Computed values

DFT-HSE06 predicts that a neutral As vacancy (site 3 of 3) in La2AgCu3As4 [P-4m2] (30-atom cell, from the pure elements) (remark: doubtful: it includes the strain energy of another functional's geometry) has an E_f of 2.37 eV.
DFT-r2SCAN gives S substituting for O (site 1 of 3) in CdZn2O3 [Cc] (1 in 18) an a of 5.780 Å, a unit cell dimension b of 10.20 Å, a c lattice constant of 5.780 Å, an average distance from the dopant site to its 4 nearest neighbors of 2.315 Å and an atomic volume change ΔΩ/Ω_0 of 2.771 %.
v2-sregTM gives Al3GaSc12 [P4/mmm] a density of electronic states g(E) within roughly 0.4 eV on either side of the Fermi level of 1.328 states/eV per atom.
MACE-MPA-0 (machine-learned potential) predicts that a neutral vacant palladium site in Bi2Pd6SbSr3 [P-3m1] (relative to the pure elements, supercell of 36 atoms) has an E_f of 0.74 eV.
DFT-r2SCAN predicts that AuMgSr2(110) [P4/mmm] (10.8 Å thick film) has a surface energy σ of 0.51 J/m2.
optB88-vdW gives Mo2Ta2W(010) [Fmm2] (9.1 Å thick film) a density of electronic states g(E) within roughly 0.2 eV on either side of the Fermi level of 0.796 states/eV per atom.
WC predicts that chlorine at the sulfur position in a sheet of strontium dithionate (SrS2O6) (25% Cl doping) (remark: doubtful) has an EA of 5.25 eV.
DFT-r2SCAN predicts that copper at the nickel position (site 2 of 2) in kagome-staircase nickel orthovanadate (1 in every 6 substituted) has a largest atomic spin magnetic moment of 1.644 μ_B.
DFT-PBEsol predicts that the (110) surface of Mg2Cr2O7 [C2/m] (4.9 Å film) has a largest atomic spin magnetic moment of 0.749 μ_B.
SOGGA predicts that Hf5PtZn4 [P4/mmm] (remark: doubtful: it includes the strain energy of another functional's geometry) has an enthalpy of formation of -0.36 eV/atom.
DFT-PBEsol gives neutral gold on the arsenic site (site 1 of 2) in As5AuSr8 [I-4] (relative to the pure elements, supercell of 28 atoms) (remark: doubtful) an E_f of 1.90 eV.
DFT-HSE06 gives half-Heusler CoGeNb an a of 5.636 Å, a calculated density of 8.330 g/cm3, a mean nearest-neighbour (NN) spacing of 2.440 Å and an average nearest-neighbor distance around Ge (CN = 4) of 2.440 Å.
DFT-r2SCAN gives IrIn3 [Cmcm] an a of 3.985 Å, a unit cell dimension b of 9.628 Å, a c lattice constant of 8.717 Å, a calculated density of 10.66 g/cm3, a mean nearest-neighbour (NN) spacing of 2.771 Å and a minimum interatomic distance of 2.770 Å.
N12 predicts that Pt substituting for Ni in Sc2Ni2O7 [Fd-3m] (1 in 8) (remark: doubtful: it includes the strain energy of another functional's geometry) has a substitutional energy of 0.30 eV.
DFT-PBEsol predicts that a neutral vacant tin site (5-fold site) in Ba2Pd4Sn3Sr [P-4m2] (simulation box of 30 atoms) has a density of electronic states g(E) within roughly 0.4 eV on either side of the Fermi level of 0.607 states/eV per atom.
SevenNet-0 (machine-learned potential) gives LuO8ScTa2 [P2] a volume of 12.3 Å³/atom.
DFT (LDA) predicts that FeCoB2 [Pmc21] has a total magnetic moment per atom of 0.25 μB per atom.
HISS predicts that F4NaV [P21/c] has a largest atomic spin magnetic moment of 1.631 μ_B.
DFT-HSE06 gives the (010) surface of In2B2As3Sb [Cm] (9.3 Å film) an ionization energy of 4.89 eV.
DFT-PBEsol gives a neutral vacant tantalum site in Al3CoTa2 [R-3m] (simulation box of 24 atoms) a density of electronic states g(E) within roughly 0.4 eV on either side of the Fermi level of 0.760 states/eV per atom.
DFT-r2SCAN predicts that Bi3Cs3S3SeTe2 [Cm] has a bulk modulus B of 32 GPa.
DFT-r2SCAN gives the (100) surface of CdZn4S5 [Imm2] (3.8 Å film) a surface energy σ of 0.42 J/m2.
DFT-r2SCAN predicts that bismuth at the iron position in Br5Cs3Fe [I4/mcm] (1 in every 4 substituted) has a total spin magnetic moment of the cell of 13 μ_B and a largest atomic spin magnetic moment of 3.530 μ_B.
DFT-r2SCAN gives arsenic at the sulfur position (site 1 of 2) in STeZn2 [R3m] (1 in every 8 substituted) an a of 4.054 Å, a c lattice constant of 40.42 Å, an average distance from the dopant site to its 4 nearest neighbors of 2.388 Å and an atomic volume change ΔΩ/Ω_0 of 0.162 %.